{"formula": "TiSi2O6 glass", "case": "one NO molecule", "xc": "transition-state theory on rev-vdW-DF2 on r²SCAN+rVV10 geometries", "remark": "not checked against measurements; a learned potential made the glass; the search can miss sites where the gas takes an electron or reacts; may hold only below about 10^5 Pa; uncertain by an order of magnitude or more; a real film may be far more permeable; in some cells the top is approximate, as no saddle converged", "log10 of the permeability in mol/(m s Pa) (dilute gas, 25 °C, median over 5 cells)": -30.7}